## baddeleyite (zirconia), zirconium-site manganese, charge +1, spin 2, about C1 symmetry, nucleus: Zr with 7 O at 2.04 to 2.28 Å, 3.14 Å from the atom with the most spin
PBEsol on HSE06 geometries results
remark: hardly checked against measurements for such a metal; the isotropic part is numerically unsure by about 3 MHz; the isotropic part lacks core polarization
isotropic ⁹¹Zr HFCC: -3.98 MHz